First-principles data

| Compound | System | Method | Remark | Result |
|---|---|---|---|---|
| Si dangling bond (backed by one Ge, one O and one Si) near the interface of HfO2/SiO2 on Si0.5Ge0.5(001) strained to Si | 0.7 Å into the Si0.5Ge0.5 from interface 1, the upper (001) face of Si0.5Ge0.5 against SiO2, total charge 0, reaction: Si• + H2O → Si-OH + H | DFT-HSE06 | one path at one site in one model; the molecule starts bonded to another atom; the released atom ends up bonded, not free; not checked against measurements | forward activation energy 2.03 eV |
| N dangling bond (backed by three Ga) near the interface of Si3N4 on the polar faces of GaN | 0.9 Å into the GaN from interface 2, the N face, (000-1), of GaN against Si3N4, total charge 0, reaction: N• + H2 → N-H + H | DFT-r2SCAN | one path at one site in one model; the released atom ends up bonded, not free; an end point may not be fully relaxed; not checked against measurements | forward activation energy 0.26 eV; Ea,rev 0.86 eV; energy of the final state relative to the initial state -0.60 eV |
| silicon dangling bond back-bonded to three oxygen atoms near the interface of SiO2 with Si0.5Ge0.5(001) coherently strained to Si | 3.6 Å into the amorphous SiO2 from interface 2, total charge 0, reaction: Si• + H2O → Si-OH + H | DFT-r2SCAN | one path at one site in one model; an end point may not be fully relaxed; the path dips below its start; not checked against measurements | forward activation energy 0.45 eV; energy of the final state relative to the initial state -0.33 eV |
| a Si dangling bond (backed by one Ge, one O and one Si) near the interface of HfO2/SiO2 on Si0.75Ge0.25(001) strained to Si | 0.6 Å into the Si0.75Ge0.25 from interface 1, the upper (001) face of Si0.75Ge0.25 against SiO2, total charge 0, reaction: Si• + H2 → Si-H + H | HISS | one path at one site in one model; the released atom ends up bonded, not free; the same calculation in HSE06 missed its lab check | forward activation energy 1.03 eV; Ea,rev 1.02 eV; energy of the final state relative to the initial state 0.01 eV |
| an O vacancy near the interface of amorphous HfO2 on amorphous In3GaZn2O8 | 0.0 Å into the amorphous HfO2 from interface 2, total charge +2, reaction: H in the O vacancy + H on a nearby anion → the vacancy + H2 | HISS | one path at one site in one model; the reactants have a lower arrangement; not checked against measurements | forward activation energy 0.40 eV; energy of the final state relative to the initial state 0.24 eV |
| Si dangling bond with two Si and one O back bonds near the Si(001)/SiO2 interface | 1.2 Å into the Si from interface 1, total charge 0, reaction: Si-H + H′2 → Si-H′ + HH′ | DFT-HSE06 | one path at one site in one model; this method missed its lab check | forward activation energy 2.09 eV; Ea,rev 1.53 eV; energy of the final state relative to the initial state 0.56 eV |
| threefold-coordinated Ge with two O and one Ge neighbours and an unpaired dangling bond, near the GeO2/Ge(001) interface (model 2) | 1.1 Å into the amorphous GeO2 from interface 1, total charge 0, reaction: Ge• + H2O → Ge-OH + H | HISS | one path at one site in one model; the released atom ends up bonded, not free; an end point may not be fully relaxed; may include a change elsewhere in the stack; more than one step, with one saddle converged; the path dips below its start; not checked against measurements | forward activation energy 1.34 eV |
| O vacancy near the interface of La-doped HfO2/SiO2 on Si(001) | 0.2 Å into the amorphous HfO2 from interface 2, the first interface of SiO2 with HfO2, total charge +1, reaction: H in the O vacancy → the vacancy + H on a nearby anion | DFT-HSE06 | one path at one site in one model; not checked against measurements | forward activation energy 1.76 eV; Ea,rev 0.13 eV; energy of the final state relative to the initial state 1.63 eV |
| regular O site near the interface between amorphous In2O3 and amorphous HfO2 on top of it | 0.0 Å into the amorphous HfO2 from interface 1, total charge +1, reaction: O-H → H on another O, sought towards the channel's middle | DFT-r2SCAN | one path at one site in one model; may include a change elsewhere in the stack; not checked against measurements | forward activation energy 0.20 eV; Ea,rev 0.76 eV; energy of the final state relative to the initial state -0.56 eV |
| an O vacancy near the interface of amorphous Al2O3 on amorphous In3GaZn2O8 | 2.2 Å into the amorphous Al2O3 from interface 1, total charge +2, reaction: H in the O vacancy + H on a nearby anion → the vacancy + H2 | DFT-r2SCAN | one path at one site in one model; the reactants have a lower arrangement; not checked against measurements | forward activation energy 0.82 eV; energy of the final state relative to the initial state 0.68 eV |
| regular O site near the interface between amorphous InGaZnO4 and amorphous SiO2 on top of it | 4.3 Å into the amorphous InGaZnO4 from interface 2, total charge +1, reaction: O-H → H on another O, sought towards the channel's middle | DFT-HSE06 | one path at one site in one model; not checked against measurements | forward activation energy 0.38 eV |
| regular Hf-O bond near the a-HfO2/a-InGa3Zn2O8 interface | 1.6 Å into the amorphous HfO2 from interface 2, total charge 0, reaction: Hf-O + H2 → Hf-H + H-O | DFT-HSE06 | one path at one site in one model; not checked against measurements | forward activation energy 0.85 eV; Ea,rev 0.35 eV; energy of the final state relative to the initial state 0.50 eV |
| As dangling bond backed by one As atom, one Ga atom and one In atom near the Al2O3 interface with the As-terminated (001) face of In0.5Ga0.5As | 1.3 Å into the In0.5Ga0.5As from interface 1, the upper As-terminated (001) face of In0.5Ga0.5As against Al2O3, total charge 0, reaction: As• + H2 → As-H + H | LC-ωPBE | one path at one site in one model; the dangling bond's spin starts on another atom; the released atom ends up bonded, not free; the reactants have a lower arrangement; not checked against measurements | forward activation energy 1.32 eV |
| Si(001) surface covered with Si2N2O | Si dangling bond (backed by three Si, a centre of the Pb family) near the interface, 0.8 Å into the Si from interface 1, total charge +1, reaction: among the atoms of Si-H + H in a bond of the channel, a step that breaks Si-H and forms Si-Si and H-H | DFT-HSE06 | one path at one site in one model; a more direct path may be much lower; the H2 is bound to the site; this method missed its lab check | forward activation energy 1.14 eV; Ea,rev 0.57 eV |
| near-interface oxygen vacancy in a-HfO2/a-InGaZn4O7 | 6.6 Å into the amorphous InGaZn4O7 from interface 2, total charge +2, reaction: H in the O vacancy + H on a nearby anion → the vacancy + H2 | DFT-HSE06 | one path at one site in one model; not checked against measurements | forward activation energy 1.76 eV; Ea,rev 0.87 eV; energy of the final state relative to the initial state 0.88 eV |
| near-interface oxygen vacancy in a-HfO2/a-InGaZnO4 | 6.3 Å into the amorphous InGaZnO4 from interface 1, total charge +2, reaction: H in the O vacancy + H on a nearby anion → the vacancy + H2 | DFT-r2SCAN | one path at one site in one model; the H2 is bound to the site; a doubtful saddle; no saddle lies above both ends; not checked against measurements | forward activation energy 1.56 eV |